{"formula": "Mn5Si3-type Y5Si3", "case": "Zr_Y (8-fold site), sublattice concentration 1/20", "xc": "r2SCAN+SOC", "substitution energy [eV]": 0.32}
{"formula": "Cd6STe5", "sg": "C222, no. 21", "case": "Se_Te (site 1 of 3), sublattice concentration 1/20", "xc": "DFT (r2SCAN)", "unit-cell edge length a [angstrom]": 6.429, "length of lattice vector b [angstrom]": 19.25, "unit-cell parameter c [angstrom]": 6.426, "average distance from the dopant site to its 4 nearest neighbors [angstrom]": 2.688, "ΔV_atom/V_atom [%]": -0.796}
{"formula": "MgY3N", "sg": "R-3c, no. 167", "case": "(10-10) facet, slab thickness = 3.9 Å", "xc": "DFT (PBEsol)", "surface energy σ [J/m²]": 1.17}
{"formula": "ordered ZnSe0.25Te0.5S0.25", "sg": "Cm, no. 8", "xc": "DFT (PBEsol)", "electron effective mass [mₑ]": 0.11}